Computed values

Calculations on Sc on Ti's site in BaTi5O11 [P21/c] with the study of a defect (r²SCAN, against HSE06's band edges) yield a defect formation energy (DFE) with EF at the center of the band gap, under defect-favoring growth conditions of 0.68 eV.